First-principles data

Compound & Symmetry & Case & Method & Remark & Result \\
\hline
monoclinic Ga2O3 & - & N_i center, spin magnetic moments of 0 and 1 μB in charge states +3 and +2, respectively, metastable in charge state +3 & DFT-HSE06 & the same atoms are lower as another defect & configuration coordinate displacement ΔQ for the +3/+2 transition 2.93 amu^½ Å; largest atomic displacement between the +3 and +2 charge states 0.17 Å \\
4H-CSi & - & W_i center, total spin moment of 0 μB in the +2 charge state and 1 μB in the +1 charge state & DD-r2SCAN & - & configuration coordinate displacement ΔQ for the +2/+1 transition 2.45 amu^½ Å; largest atomic displacement between the +2 and +1 charge states 0.29 Å \\
β-N4Si3 & - & Ta_Si center, total spin moment of 1 μB in the 0 charge state and 0 μB in the -1 charge state & DFT-r2SCAN & the spin is unsure & configuration coordinate displacement ΔQ for the 0/-1 transition 2.34 amu^½ Å; largest atomic displacement between the 0 and -1 charge states 0.17 Å \\
monoclinic HfO2 & P21/c & (N_O + H_i) complex, at the O site with 3 Hf neighbors (average distance 2.08 Å), spin moment 0 μB in the +2 charge state and 1 μB in the +1 charge state & DFT-HSE06 & one charge is never the lowest (negative U) & configuration coordinate displacement ΔQ for the +2/+1 transition 4.58 amu^½ Å; largest atomic displacement between the +2 and +1 charge states 0.60 Å \\
α-Al2O3 & R-3c & Pd_Al center, total spin moment of 1 μB in the 0 charge state and 2 μB in the -1 charge state & DFT-r2SCAN & - & configuration coordinate displacement ΔQ for the 0/-1 transition 1.59 amu^½ Å; largest atomic displacement between the 0 and -1 charge states 0.12 Å \\
Si & - & (In_Si + V_Si) complex, total spin moment of 0 μB in the +1 charge state and 1 μB in the 0 charge state & DD-r2SCAN & it has rearranged away from the named sites & configuration coordinate displacement ΔQ for the +1/0 transition 0.67 amu^½ Å; largest atomic displacement between the +1 and 0 charge states 0.03 Å \\
interstitial H near the Si3N4/Al0.25Ga0.75N interfaces on both polar faces & - & 5.4 Å deep in a-Si3N4 from interface 2 with the (000-1) N face of Al0.25Ga0.75N, coordination 1 N (q = +1), 1 Si (q = -1) & DFT-HSE06 & one site in one model; one charge is only metastable; includes a wider rearrangement of the stack; not converged with the cell's size; this method missed its lab check; includes rebonding & configuration coordinate displacement ΔQ for the +1/0 transition 10.1 amu^½ Å \\
GaInO4Zn & P2/m & (V_Ga + V_O) complex, cation-ordered structure, O site coordinated by 2 Ga + 2 Zn, average distance 1.99 Å, total magnetic moment 1 μB for q = +2 and 2 μB for q = +1, metastable configuration for q = +2 & DD-r2SCAN & may be a broken-symmetry spin state; one charge is never the lowest (negative U) & configuration coordinate displacement ΔQ for the +2/+1 transition 3.04 amu^½ Å; largest atomic displacement between the +2 and +1 charge states 0.15 Å \\
zinc-blende GaAs & F-43m & Ru on Ga's site, net spin 0 μB at charge +1 and 1 μB at charge 0 & DFT-HSE06 & - & configuration coordinate displacement ΔQ for the +1/0 transition 2.64 amu^½ Å; largest atomic displacement between the +1 and 0 charge states 0.13 Å \\
zincblende GeSi & - & (B_Ge + V_Si) complex, ordered alloy, total magnetic moment 0 μB for q = +1 and 1 μB for q = 0 & HISS & - & configuration coordinate displacement ΔQ for the +1/0 transition 3.96 amu^½ Å; largest atomic displacement between the +1 and 0 charge states 0.28 Å \\
near-interfacial V_O in an amorphous SiO2/InGaZnO4 bilayer, both layers amorphous & - & 6.3 Å deep in the a-InGaZnO4 layer measured from interface 2, bonded to 2 In and 2 Zn & DFT-HSE06 & one site in one model; one charge is only metastable; the glass itself may hold the carrier; not converged with the cell's size; an unsure charge correction; a lower structure may be missing; this method missed its lab check; includes rebonding & configuration coordinate displacement ΔQ for the +2/0 transition 20.9 amu^½ Å \\
interstitial H near the interface of SiO2 on Si0.75Ge0.25(110) strained to Si & - & 0.1 Å into the Si0.75Ge0.25 from interface 2, bonded to 2 Si at charge +1, bonded to 1 Si at charge -1 & DFT-HSE06 & one site in one model; a metastable level; its depth differs with its charge; this method missed its lab check; includes rebonding & configuration coordinate displacement ΔQ for the +1/0 transition 5.6 amu^½ Å \\
an O vacancy near the interface of orthorhombic Hf0.5Zr0.5O2(100) on amorphous SiO2 & - & 0.3 Å into the orthorhombic Hf0.5Zr0.5O2 from interface 2, at a site bonded to 1 Hf + 1 Si + 1 Zr & DFT-HSE06 & one site in one model; the defect moves or rebonds away from this site; this method missed its lab check; includes rebonding & configuration coordinate displacement ΔQ for the +2/0 transition 13.6 amu^½ Å \\
alpha-quartz SiO2 & P3221 & Sn on Si's site next to a vacancy of O, net spin 0 μB at charge +2 and 1 μB at charge +1 & HISS & it has rearranged away from the named sites; one charge is never the lowest (negative U); an unsure charge correction & configuration coordinate displacement ΔQ for the +2/+1 transition 16.44 amu^½ Å; largest atomic displacement between the +2 and +1 charge states 1.45 Å \\
missing O atom near the SiO2-on-Si3N4 interface & - & d = 4.1 Å from interface 2 into a-SiO2, local coordination 2 × Si & DFT-HSE06 & one site in one model; a metastable level; not converged with the cell's size; this method missed its lab check; includes rebonding & configuration coordinate displacement ΔQ for the 0/-1 transition 16.0 amu^½ Å \\
baddeleyite (O2Zr) & - & Te_O center, O site surrounded by 4 Zr atoms averaging 2.21 Å away, m_tot(q = +5) = 1 μB, m_tot(q = +4) = 0 μB, q = +5 not in its ground-state configuration & HISS & it has rearranged away from the named sites; one charge is never the lowest (negative U); an unsure charge correction & configuration coordinate displacement ΔQ for the +5/+4 transition 3.27 amu^½ Å; largest atomic displacement between the +5 and +4 charge states 0.21 Å \\
oxygen interstitial close to the amorphous Al2O3/amorphous InGa3Zn2O8 interface & - & 0.9 Å into the amorphous InGa3Zn2O8 from interface 2, bonded to 1 Al + 1 Ga + 1 O at charge +2, bonded to 1 Ga + 1 In + 1 Zn at charge -2 & DFT-HSE06 & one site in one model; the glass itself may hold the carrier; this method missed its lab check; includes rebonding & configuration coordinate displacement ΔQ for the +2/0 transition 11.0 amu^½ Å \\